Calculated properties

[r2SCAN] 2H-molybdenum disulfide in P6_3/mmc, complex of a substitutional Ta impurity at the Mo site and a substitutional N impurity at the S site, 2H phase, at the experimental lattice parameters, q = 0 (remark: such values missed their lab check, which had only other elements): initial-state S 2p core-level binding energy shift relative to the pristine crystal for an atom 4.0 Å from the defect center = -0.12 eV, initial-state S 2p core-level binding energy shift relative to the pristine crystal for an atom 4.1 Å from the defect center = -0.12 eV, initial-state Mo 3d core-level binding energy shift relative to the pristine crystal for an atom 4.1 Å from the defect center = -0.10 eV